Computed values

## monoclinic La<sub>8</sub>P<sub>4</sub>Se<sub>3</sub> (C2/m, monoclinic)
rev-vdW-DF2 results
remark: doubtful: it includes the strain energy of another functional's geometry
ΔH<sub>f</sub>: -1.70 eV atom⁻¹

## cubic Ba<sub>2</sub>UCoO<sub>6</sub> (Fm-3m, cubic)
MACE-MPA-0 (machine-learned potential) results
isotropic aggregate V<sub>P</sub>: 4.107 km s⁻¹
aggregate shear-wave velocity V<sub>S</sub>: 1.609 km s⁻¹
Debye temperature Θ<sub>D</sub> from the average sound velocity: 219.0 K

## Rb4MnBr6 (R-3c), neutral H interstitial, 44-atom cell, from the pure elements
PET-OMat-S (machine-learned potential) results
defect formation energy: 1.08 eV

## monoclinic Ca<sub>3</sub>Pt<sub>2</sub>Ge<sub>3</sub> (P2<sub>1</sub>/m, monoclinic), neutral interstitial platinum (Pt<sub>i</sub>), 32 atoms per supercell
HSE06 results
near-Fermi-level density of states (DOS, window half-width ≈ 0.4 eV): 0.382 states/eV per atom

## cubic perovskite SrSiO<sub>3</sub>, substitutional hydrogen impurity at the oxygen site (H<sub>O</sub>), 1 in every 24 substituted
r²SCAN results
total magnetic moment per cell: 1 Bohr magnetons
maximum local spin moment: 0.161 Bohr magnetons

## CaHgI2(11-20) slab (R-3m, #166), 6.6 Å film
PBEsol results
electron affinity (EA): 2.44 eV

## monoclinic BaAs<sub>2</sub>P (C2/m, monoclinic), substitutional sulfur impurity at the phosphorus site (S<sub>P</sub>), 1 in every 8 substituted
r²SCAN results
cell length a: 12.00 Å
cell length b: 8.010 Å
unit-cell edge length c: 4.969 Å
mean dopant–neighbour distance over the 3 closest atoms: 2.526 Å
volume change per atom: 0.806 %

## NbS2, Bi substituting for Nb in a sheet, 1 in 12
PBEsol results
work function Φ: 5.48 eV

## La2ScIr4Sb3 (C222), Cu substituting for Ir (site 1 of 3), 1 in 12
r²SCAN results
cell length a: 6.165 Å
cell length b: 6.219 Å
unit-cell edge length c: 11.26 Å
mean dopant–neighbour distance over the 4 closest atoms: 2.579 Å
volume change per atom: 0.316 %

## CdCl2 (R-3m), sheet, 1 layer
r2SCAN+D3(BJ) results
electron affinity (EA): 3.68 eV

## hexagonal TaW<sub>2</sub>MoP<sub>4</sub>(11-20) surface (P-6m2, hexagonal), film thickness 8.1 Å
r²SCAN results
work function Φ: 4.54 eV

## TiCu2Al (Fm-3m), Re substituting for Cu, 6.25% Re
LDA results
near-Fermi-level density of states (DOS, window half-width ≈ 0.4 eV): 0.445 states/eV per atom

## TiIr2In (P4/mmm)
optB86b-vdW results
near-Fermi-level density of states (DOS, window half-width ≈ 0.2 eV): 0.440 states/eV per atom
average v<sub>F</sub>: 5.549 10⁵ m/s

## rhombohedral Hf<sub>6</sub>CN<sub>5</sub> (R-3, rhombohedral), substitutional arsenic impurity at the nitrogen site (As<sub>N</sub>) (site 1 of 3), 1 in every 20 substituted
mTASK results
near-Fermi-level density of states (DOS, window half-width ≈ 0.4 eV): 0.182 states/eV per atom

## tetragonal Ti<sub>4</sub>FeRh(101) surface (P4/mmm, tetragonal), film thickness 11.4 Å
r²SCAN results
near-Fermi-level density of states (DOS, window half-width ≈ 0.2 eV): 0.842 states/eV per atom

## tetragonal UPdSb<sub>2</sub> (P4/nmm, tetragonal), substitutional silicon impurity at the antimony site (Si<sub>Sb</sub>) (4-fold site), 1 in every 16 substituted
r²SCAN results
near-Fermi-level density of states (DOS, window half-width ≈ 0.4 eV): 0.820 states/eV per atom
spin polarization around the Fermi energy: -6.50 %
total magnetic moment per cell: 0.763 Bohr magnetons
maximum local spin moment: 2.357 Bohr magnetons